Simulation summary

| formula | space group | theory | remark | mixing enthalpy with respect to Cmcm SrCuSi₂ and Cmcm SrCuGe₂ [meV/atom] |
|---|---|---|---|---|
| ordered SrCuSi₁.₇₅Ge₀.₂₅ | Cm | PET-MAD-S 1.6 (machine-learned potential) | doubtful: this method may have relaxed the cell to another structure than the given one | -1.668 |